DFT results

CsTl₂TaO₄ (space group Cm, No. 8); N12; me*: 0.93 m_0
PbAs₂O₆ (space group P3̄1m, No. 162); DFT-PBEsol; calculated bandgap: 2.2 eV
CuTl3P2Te2 (space group P-4m2); DFT-PBEsol; average volume per atom: 29 Å3/atom
TaNbW6 (space group P4/mmm); PET-OMat-S (machine-learned potential); bulk modulus B0: 266 GPa
AlInGaBAs4 (space group Pm); DFT-HSE06; lattice parameter along the a axis: 5.660 Å; lattice parameter b: 3.890 Å; unit cell dimension c: 7.832 Å; crystallographic density Dx: 5.026 g/cm3; mean nearest-neighbour distance: 2.301 Å; cell angle beta (conventional cell): 90.05 deg
Mg₄Te₃S (space group P4̄3m, No. 215); vdW-DF2 (remark: doubtful); hole eff. mass (directional harmonic avg.): 0.676 m_0
TaRh₂Al (space group P4/mmm, No. 123); DFT-r2SCAN; E_form: -0.9 eV atom⁻¹
Sc₃Zn₂Ga (space group P3̄m1, No. 164), (0001)-plane biaxial strain: +1.6%, cell clamped out of plane; DFT-PBEsol; min. optical phonon freq. at Γ (imag. as negative): 99.11 cm⁻¹
ZrTiS₄Br₃Cl (space group P1, No. 1); SevenNet-l3i5+D3(BJ) (machine-learned potential); average volume per atom: 24 Å3/atom
Nb₂MoIr (space group Fm3̄m, No. 225); DFT-HSE06; calculated bandgap: 0.0 eV
Cs₃NaS (space group Pm3̄m, No. 221); DFT-HSE06; E_form: -0.6 eV atom⁻¹
VFeRhPt (space group Pmmm, No. 47); DFT-PBEsol (remark: doubtful); average volume per atom: 13 Å3/atom
LaAuGa₆ (space group P4/mmm, No. 123), at 5 GPa; HSE12s; calculated bandgap: 0.0 eV
VPd₃Cu₂ (space group P4/mmm, No. 123); PET-MAD-S 1.6 (machine-learned potential); E_form: -0.2 eV atom⁻¹
Ag2AuCu5 (space group Cmmm); DFT-PBEsol; DOS near EF (about ±0.4 eV): 0.294 states/eV per atom; modulus of rigidity (Hill average): 46.60 GPa; VRH Young's modulus: 127.0 GPa; highest zone-center phonon frequency of the computed cell: 221.2 cm⁻¹; Au₃Cu₅–Ag₃Cu₅ mixing energy (Cmmm endmembers as reference): 0.799 meV per atom; Poisson's ratio (Hill): 0.362
niobium(IV) carbide (NbC) (space group Cmcm, No. 63); DFT-r2SCAN; min. optical phonon freq. at Γ (imag. as negative): 183.1 cm⁻¹